demicheleite-(Cl) (BiSCl) (Pnma) / the Wannier-Mott model (on r²SCAN's masses and permittivity) / binding energy of the exciton by the Wannier-Mott model 0.167 eV / radius of the exciton by the Wannier-Mott model 6.2 Å
RbAs<sub>4</sub>O<sub>6</sub>Br (P6/mmm) / the Wannier-Mott model (on r²SCAN's masses and permittivity) / binding energy of the exciton by the Wannier-Mott model 0.441 eV / radius of the exciton by the Wannier-Mott model 4.4 Å
B1 AlN / the Wannier-Mott model (on r²SCAN's masses and permittivity) / binding energy of the exciton by the Wannier-Mott model 0.131 eV / radius of the exciton by the Wannier-Mott model 11.6 Å
MoAsTe (P6<sub>3</sub>/mmc) / the Wannier-Mott model (on r²SCAN's masses and permittivity) / binding energy of the exciton by the Wannier-Mott model 0.018 eV / radius of the exciton by the Wannier-Mott model 22.7 Å